At the HSE06 ΔSCF on r²SCAN+rVV10 geometries level, a surface Hf atom (bonded to 6 O, and to O of the adsorbate; 1.1 Å below the adsorbate-free surface's top heavy atom) beside intact adsorbed H2O on hydroxylated monoclinic HfO2(001), with 7.6 bridging OH per nm² (coverage 0.95 per nm²) (remark: its lab check passed, but had no case like this; its calibration, in a metal, may not carry over; less sure for a transition metal in a compound) shows a core-level Hf 4f7/2 binding energy (from the vacuum level of the adsorbate-free surface, calibrated to one measured line) of 21.50 eV.